Within r2SCAN ΔSCF on r2SCAN+rVV10 geometries, amorphous HfO2 with a surface fluorine density of 6.7 nm⁻² (remark: its lab check passed, but had no case like this; one small patch, and a learned potential made the glass; the surface is metastable, as it has a lower form; its calibration, in a metal, may not carry over) is found to have a BE(Hf 4f7/2) relative to E_vac for interior atoms ~7 Å beneath the surface (single-line experimental calibration) of 21.88 eV.
Within PBEsol ΔSCF on r2SCAN+rVV10 geometries, a Hf atom (in a molecule with no bond to the surface; bonded to 4 N) of intact adsorbed Hf(NEt2)4 on α-cristobalite SiO2(101) with 4.9 single silanols per nm² (coverage 0.61 per nm²) (remark: its lab check passed, but had no case like this; its calibration, in a metal, may not carry over; at best metastable, as a reacted form is lower; less sure for a transition metal in a compound) is found to have a Hf 4f7/2 core-level binding energy (CLBE, from the surface's pre-adsorption vacuum level, aligned to one measured peak) of 20.35 eV.